Calculated properties

According to PBEsol, Pt substituting for Ni in Cr3Ni (space group Pm-3n) (1 in 8) has a density of states within about 0.4 eV of the Fermi energy of 1.359 states/eV per atom.
According to PBEsol, Be2HgZn3S6 (space group C2) has an E_form of -0.8 eV/atom.
According to MS-PBEl, P replacing Se (P_Se) (4-fold site) in CuSe (space group Cmcm, no. 63) (1 in 18) (remark: doubtful: it includes the strain energy of another functional's geometry) has a ΔE_sub of 0.5 eV.
At the MACE-MPA-0 (machine-learned potential) level, Ga₃Hf₁₂SiC₈ (space group P6̄2m, no. 189) (far pair) shows an E_int of the pair (< 0 for attraction) of -0.163 eV.
At the EAM (force field) level, the (110) surface of Ta4WMo (space group P4/mmm) (9.1 Å film) shows a specific surface energy of 2.1 J/m2.
According to PET-OMat-S (machine-learned potential), Se replacing Sb (Se_Sb) (site 1 of 2) in Sn₂Zn₂AsSb₃ (space group C2, no. 5) (1 in 12) has a ΔE_sub of -0.5 eV.
According to r²SCAN+SOC, a (100)-oriented Pd₂LaMg₂ surface (space group I4/mmm, no. 139) (10.3 Å film) (remark: doubtful: it includes the strain energy of another functional's geometry) has a specific surface energy of 1.0 J/m2.
According to rev-vdW-DF2, a 2D slab of TiHf₂S₄Se₂ (space group C2/m, no. 12) (1 layer) has an electron affinity (EA) of 5.6 eV.
At the HSE06 level, VTaCu₆Te₈ (space group P4̄m2, no. 115) shows a theoretical maximum bandgap in the neighbourhood of the Fermi energy of 1.430 eV and a theoretical energy of the lowest unoccupied state relative to the highest occupied state of 1.430 eV.
According to r²SCAN-L, neutral Cu on the Si site (Cu_Si) in GaCuSrSi₂ (space group I4̄m2, no. 119) (25-atom cell, from the pure elements) (remark: doubtful: it includes the strain energy of another functional's geometry) has a defect formation enthalpy ΔHf of -0.2 eV.
At the HSE06 level, a (001)-oriented ZrSi₂O₆ surface (space group C2/c, no. 15) (10.2 Å film) shows a valence band maximum below the vacuum level of 7.7 eV.
According to LDA, Rh substituting for Co (6-fold site) in Co2Al5 (space group P63/mmc) (1 in 8) (remark: doubtful: the average over energy may be far from the value at the Fermi level itself, and can even change the other way) has a density of states within about 0.4 eV of the Fermi energy of 0.271 states/eV per atom.